First-principles data

| crystal | case | theory | remark | excess energy of the underlying bulk polymorph over bulk rutile (P42/mnm) [meV per cation] |
|---|---|---|---|---|
| freestanding GeO$_{2}$ thin film with (001) surfaces and 2 cation layers derived from the orthorhombic α-PbO$_{2}$-type structure (Pbcn) | indexed with a = 4.3 Å, b = 5.3 Å, c = 4.8 Å, no adsorbates | PBEsol on r²SCAN+rVV10 geometries | not checked against measurements | 98.0 |
| freestanding TiO$_{2}$ thin film with (001) surfaces and 2 cation layers derived from the orthorhombic α-PbO$_{2}$-type structure (Pbcn) | indexed with a = 4.5 Å, b = 5.5 Å, c = 4.9 Å, no adsorbates | r²SCAN on r²SCAN+rVV10 geometries | not checked against measurements; these methods wrongly put other TiO2 phases below rutile | -19.5 |